diamond(001)-(2×1):H, neutral Al atom on C's site, slab model with a 1.01 nm² lateral cell by RPBE//r²SCAN+rVV10 (remark: r2SCAN+rVV10 missed its lab check) => segregation energy from the ninth to the second atomic layer, negative if favourable -3.27 eV, segregation energy from the ninth to the third atomic layer (between the dimer rows), negative if favourable -2.34 eV, E(layer 4, between dimer rows) − E(layer 9) -1.40 eV, E_seg(9→4), site below a dimer row, negative = favourable 0.99 eV, E_seg, 9th → 6th layer (negative if favorable) -0.03 eV, segregation energy, layer 9 → top layer, referenced to ½ H2 for the H released from that site, negative if favourable -3.83 eV